Calculated properties

HfSn2S4Se2 in P-3m1 was studied in HSE06+D3(BJ), where its theoretical Eg (direct) equals 2.049 eV.

Within GGA-PBEsol, Pb3SnMgTe5 in R3m (ε_[11-20] = -2%, uniaxial) is found to have a theoretical Eg (direct) of 0.478 eV.

Within GW (G0W0@r2SCAN), ordered AlP0.5As0.5 in R3m (-2.4% biaxial strain in (10-10), no Poisson relaxation) is found to have a theoretical Eg (direct) of 3.000 eV.

Na2CuSbS4 in I-42m was studied in HSE06, where its theoretical Eg (direct) equals 1.810 eV.